First-principles data

Crystal  Space group  Case  Functional  Surface energy [J/m²]
cubic Co$_{4}$GaSe$_{8}$  #216  (0 0 1)-oriented surface, d$_{slab}$ = 15.0 Å  r2SCAN+rVV10  0.48